Calculated properties

At the SevenNet-l3i5 (machine-learned potential) level, LuPd$_2$Ga$_2$ (I4/mmm) (remark: doubtful: the cell is unstable against strain in DFT) shows an elastic stiffness coefficient c$_{11}$ of 101.3 GPa, an elastic stiffness coefficient c$_{12}$ of 111.5 GPa, an elastic stiffness coefficient c$_{13}$ of 104.3 GPa, an elastic stiffness coefficient c$_{33}$ of 154.4 GPa and an elastic stiffness coefficient c$_{44}$ of 19.95 GPa.

According to PET-MAD-S 1.6+D3(BJ) (machine-learned potential), RbNa2CuO2 (I4mm) has an elastic stiffness coefficient c$_{11}$ of 76.20 GPa, an elastic stiffness coefficient c$_{12}$ of 23.65 GPa, an elastic stiffness coefficient c$_{13}$ of 33.06 GPa, an elastic stiffness coefficient c$_{33}$ of 48.97 GPa and an elastic stiffness coefficient c$_{44}$ of -2.70 GPa.

According to PET-MAD-S 1.6 (machine-learned potential), KIF$_2$ (P6$_3$/mmc) has an elastic stiffness coefficient c$_{11}$ of 33.56 GPa, an elastic stiffness coefficient c$_{12}$ of 10.81 GPa, an elastic stiffness coefficient c$_{13}$ of 13.82 GPa, an elastic stiffness coefficient c$_{33}$ of 31.73 GPa and an elastic stiffness coefficient c$_{44}$ of -6.46 GPa.

According to DFT (PBEsol), LaTaNbAu$_2$ (I-4m2) (remark: doubtful: the cell is unstable against strain in DFT) has an elastic stiffness coefficient c$_{11}$ of 119.2 GPa, an elastic stiffness coefficient c$_{12}$ of 148.3 GPa, an elastic stiffness coefficient c$_{13}$ of 112.2 GPa, an elastic stiffness coefficient c$_{33}$ of 182.4 GPa and an elastic stiffness coefficient c$_{44}$ of 43.13 GPa.

According to MACE-MPA-0 (machine-learned potential), CaAuSi2 (P63/mmc) has an elastic stiffness coefficient c$_{11}$ of 107.3 GPa, an elastic stiffness coefficient c$_{12}$ of 121.0 GPa, an elastic stiffness coefficient c$_{13}$ of 32.74 GPa, an elastic stiffness coefficient c$_{33}$ of 61.42 GPa and an elastic stiffness coefficient c$_{44}$ of 20.10 GPa.

According to HSE06 hybrid DFT, HfMoSn (I4/mmm) (remark: doubtful: the cell is unstable against strain in DFT) has an elastic stiffness coefficient c$_{11}$ of 90.99 GPa, an elastic stiffness coefficient c$_{12}$ of 155.0 GPa, an elastic stiffness coefficient c$_{13}$ of 106.6 GPa, an elastic stiffness coefficient c$_{33}$ of 280.0 GPa and an elastic stiffness coefficient c$_{44}$ of 32.28 GPa.

According to DFT (PBEsol), YGa$_4$ScN$_6$ (P3m1) (remark: doubtful: the cell is unstable against strain in DFT) has an elastic stiffness coefficient c$_{11}$ of 260.3 GPa, an elastic stiffness coefficient c$_{12}$ of 103.3 GPa, an elastic stiffness coefficient c$_{13}$ of 97.29 GPa, an elastic stiffness coefficient c$_{33}$ of 301.6 GPa and an elastic stiffness coefficient c$_{44}$ of -36.13 GPa.

According to DFT (PBEsol), ScNbSn (P4/nmm) (remark: doubtful: the cell is unstable against strain in DFT) has an elastic stiffness coefficient c$_{11}$ of 86.98 GPa, an elastic stiffness coefficient c$_{12}$ of 146.6 GPa, an elastic stiffness coefficient c$_{13}$ of 72.98 GPa, an elastic stiffness coefficient c$_{33}$ of 198.6 GPa and an elastic stiffness coefficient c$_{44}$ of 39.94 GPa.

According to DFT (PBEsol), Ti3Rh (Pm-3n) (remark: doubtful: the cell is unstable against strain in DFT) has an elastic stiffness coefficient c$_{11}$ of 184.2 GPa, an elastic stiffness coefficient c$_{12}$ of 151.3 GPa and an elastic stiffness coefficient c$_{44}$ of -17.09 GPa.

According to PET-OMAD-S+D3(BJ) (machine-learned potential), MgBe4S2Se3 (R3m) has an elastic stiffness coefficient c$_{11}$ of 81.46 GPa, an elastic stiffness coefficient c$_{12}$ of 102.0 GPa, an elastic stiffness coefficient c$_{13}$ of 42.47 GPa, an elastic stiffness coefficient c$_{33}$ of 162.1 GPa and an elastic stiffness coefficient c$_{44}$ of -598.7 GPa.

According to DFT (PBEsol), Mg$_3$Pt$_2$CuGa$_3$ (P-62m) (remark: doubtful: the cell is unstable against strain in DFT) has an elastic stiffness coefficient c$_{11}$ of 136.4 GPa, an elastic stiffness coefficient c$_{12}$ of 87.60 GPa, an elastic stiffness coefficient c$_{13}$ of 107.1 GPa, an elastic stiffness coefficient c$_{33}$ of 48.97 GPa and an elastic stiffness coefficient c$_{44}$ of 60.37 GPa.

At the SevenNet-l3i5 (machine-learned potential) level, NaMgBN2 (I-4m2) shows an elastic stiffness coefficient c$_{11}$ of 75.13 GPa, an elastic stiffness coefficient c$_{12}$ of 84.28 GPa, an elastic stiffness coefficient c$_{13}$ of 55.42 GPa, an elastic stiffness coefficient c$_{33}$ of 100.0 GPa and an elastic stiffness coefficient c$_{44}$ of 8.36 GPa.

At the DFT (PBEsol) level, AuCu$_4$ (I4/mmm) (remark: doubtful: the cell is unstable against strain in DFT) shows an elastic stiffness coefficient c$_{11}$ of 153.1 GPa, an elastic stiffness coefficient c$_{12}$ of 180.3 GPa, an elastic stiffness coefficient c$_{13}$ of 161.9 GPa, an elastic stiffness coefficient c$_{33}$ of 196.1 GPa and an elastic stiffness coefficient c$_{44}$ of 94.21 GPa.

At the SevenNet-l3i5 (machine-learned potential) level, La$_2$Ni$_3$Sn (P-6m2) shows an elastic stiffness coefficient c$_{11}$ of 98.80 GPa, an elastic stiffness coefficient c$_{12}$ of 102.6 GPa, an elastic stiffness coefficient c$_{13}$ of 68.18 GPa, an elastic stiffness coefficient c$_{33}$ of 90.59 GPa and an elastic stiffness coefficient c$_{44}$ of 15.25 GPa.

According to MACE-MPA-0 (machine-learned potential), Sb$_2$O$_2$Se (I4/mmm) has an elastic stiffness coefficient c$_{11}$ of 134.4 GPa, an elastic stiffness coefficient c$_{12}$ of 86.78 GPa, an elastic stiffness coefficient c$_{13}$ of 43.63 GPa, an elastic stiffness coefficient c$_{33}$ of 126.9 GPa and an elastic stiffness coefficient c$_{44}$ of -19.30 GPa.

At the EAM (force field) level, WCo2Ni (I4/mmm) (remark: doubtful: it relaxed to a cell whose proportions differ from the given one's by over 8%) shows an elastic stiffness coefficient c$_{11}$ of 171.2 GPa, an elastic stiffness coefficient c$_{12}$ of 285.9 GPa, an elastic stiffness coefficient c$_{13}$ of 178.0 GPa, an elastic stiffness coefficient c$_{33}$ of 264.6 GPa and an elastic stiffness coefficient c$_{44}$ of 95.38 GPa.

According to PET-OMAD-S (machine-learned potential), Li$_3$Te$_2$ (P-3m1) has an elastic stiffness coefficient c$_{11}$ of 42.40 GPa, an elastic stiffness coefficient c$_{12}$ of 23.21 GPa, an elastic stiffness coefficient c$_{13}$ of 20.11 GPa, an elastic stiffness coefficient c$_{33}$ of 31.07 GPa and an elastic stiffness coefficient c$_{44}$ of -5.55 GPa.

At the PET-OMat-S (machine-learned potential) level, Mg3Hg2O5 (R-3m) (remark: doubtful: the cell is unstable against strain in DFT) shows an elastic stiffness coefficient c$_{11}$ of 200.3 GPa, an elastic stiffness coefficient c$_{12}$ of 85.99 GPa, an elastic stiffness coefficient c$_{13}$ of 89.81 GPa, an elastic stiffness coefficient c$_{33}$ of 236.0 GPa and an elastic stiffness coefficient c$_{44}$ of -96.97 GPa.

According to MACE-MPA-0 (machine-learned potential), Zr$_6$Nb (R-3) has an elastic stiffness coefficient c$_{11}$ of 119.7 GPa, an elastic stiffness coefficient c$_{12}$ of 80.44 GPa, an elastic stiffness coefficient c$_{13}$ of 67.94 GPa, an elastic stiffness coefficient c$_{33}$ of 136.6 GPa and an elastic stiffness coefficient c$_{44}$ of -29.30 GPa.

At the DFT (PBEsol) level, Au$_2$TiF$_6$ (P-31m) (remark: doubtful: the cell is unstable against strain in DFT) shows an elastic stiffness coefficient c$_{11}$ of 65.26 GPa, an elastic stiffness coefficient c$_{12}$ of 58.57 GPa, an elastic stiffness coefficient c$_{13}$ of 72.89 GPa, an elastic stiffness coefficient c$_{33}$ of 180.9 GPa and an elastic stiffness coefficient c$_{44}$ of -36.21 GPa.

At the DFT (PBEsol) level, SrAuH$_3$ (R3m) (remark: doubtful: the cell is unstable against strain in DFT) shows an elastic stiffness coefficient c$_{11}$ of 81.06 GPa, an elastic stiffness coefficient c$_{12}$ of 30.01 GPa, an elastic stiffness coefficient c$_{13}$ of 21.68 GPa and an elastic stiffness coefficient c$_{33}$ of 41.00 GPa.

According to HSE06 hybrid DFT, K$_2$ZnSnBi$_2$ (P3m1) (remark: doubtful: the cell is unstable against strain in DFT) has an elastic stiffness coefficient c$_{11}$ of 47.01 GPa, an elastic stiffness coefficient c$_{12}$ of 18.24 GPa, an elastic stiffness coefficient c$_{13}$ of 7.44 GPa, an elastic stiffness coefficient c$_{33}$ of 29.40 GPa and an elastic stiffness coefficient c$_{44}$ of -11.74 GPa.

According to DFT (PBEsol), In$_2$B$_3$N$_5$ (I-4m2) (remark: doubtful: the cell is unstable against strain in DFT) has an elastic stiffness coefficient c$_{11}$ of 473.4 GPa, an elastic stiffness coefficient c$_{12}$ of 75.56 GPa, an elastic stiffness coefficient c$_{13}$ of 157.4 GPa, an elastic stiffness coefficient c$_{33}$ of 497.1 GPa and an elastic stiffness coefficient c$_{44}$ of -47.04 GPa.

At the PET-OMAD-S+D3(BJ) (machine-learned potential) level, calcium selenogallate (P-42m) shows an elastic stiffness coefficient c$_{11}$ of 44.80 GPa, an elastic stiffness coefficient c$_{12}$ of 51.11 GPa, an elastic stiffness coefficient c$_{13}$ of 25.23 GPa, an elastic stiffness coefficient c$_{33}$ of 40.92 GPa and an elastic stiffness coefficient c$_{44}$ of -46.67 GPa.

According to SevenNet-l3i5 (machine-learned potential), MgPtPdAl (F-43m) has an elastic stiffness coefficient c$_{11}$ of 128.2 GPa, an elastic stiffness coefficient c$_{12}$ of 152.2 GPa and an elastic stiffness coefficient c$_{44}$ of 46.40 GPa.

According to HSE06 hybrid DFT, ZrPt$_3$B (Pm-3m) (remark: doubtful: the cell is unstable against strain in DFT) has an elastic stiffness coefficient c$_{11}$ of 315.2 GPa, an elastic stiffness coefficient c$_{12}$ of 174.2 GPa and an elastic stiffness coefficient c$_{44}$ of -56.34 GPa.

At the PET-OMAD-S (machine-learned potential) level, ZrW2Si2 (P4/mbm) shows an elastic stiffness coefficient c$_{11}$ of 289.7 GPa, an elastic stiffness coefficient c$_{12}$ of 146.6 GPa, an elastic stiffness coefficient c$_{13}$ of 134.0 GPa, an elastic stiffness coefficient c$_{33}$ of 320.3 GPa and an elastic stiffness coefficient c$_{44}$ of 94.52 GPa.

According to MACE-MPA-0 (machine-learned potential), Au2Zn4GeSi (P-6m2) has an elastic stiffness coefficient c$_{11}$ of 88.89 GPa, an elastic stiffness coefficient c$_{12}$ of 116.3 GPa, an elastic stiffness coefficient c$_{13}$ of 60.28 GPa, an elastic stiffness coefficient c$_{33}$ of 144.9 GPa and an elastic stiffness coefficient c$_{44}$ of 8.44 GPa.

According to SevenNet-0 (machine-learned potential), NbRh$_3$Ge$_2$ (P4/mmm) has an elastic stiffness coefficient c$_{11}$ of 195.6 GPa, an elastic stiffness coefficient c$_{12}$ of 167.8 GPa, an elastic stiffness coefficient c$_{13}$ of 179.2 GPa, an elastic stiffness coefficient c$_{33}$ of 218.8 GPa and an elastic stiffness coefficient c$_{44}$ of -17.18 GPa.

At the SevenNet-l3i5 (machine-learned potential) level, RhCu (I4$_1$/amd) shows an elastic stiffness coefficient c$_{11}$ of 201.3 GPa, an elastic stiffness coefficient c$_{12}$ of 223.4 GPa, an elastic stiffness coefficient c$_{13}$ of 163.6 GPa, an elastic stiffness coefficient c$_{33}$ of 215.3 GPa and an elastic stiffness coefficient c$_{44}$ of 44.94 GPa.

According to PET-OMAD-S (machine-learned potential), Au$_3$Ge (Pm-3m) has an elastic stiffness coefficient c$_{11}$ of 106.9 GPa, an elastic stiffness coefficient c$_{12}$ of 113.6 GPa and an elastic stiffness coefficient c$_{44}$ of -14.05 GPa.

According to DFT (PBEsol), Si$_3$Sb$_4$ (P6$_3$/m) has an elastic stiffness coefficient c$_{11}$ of 48.39 GPa, an elastic stiffness coefficient c$_{12}$ of 23.91 GPa, an elastic stiffness coefficient c$_{13}$ of 32.69 GPa, an elastic stiffness coefficient c$_{33}$ of 67.95 GPa and an elastic stiffness coefficient c$_{44}$ of -7.34 GPa.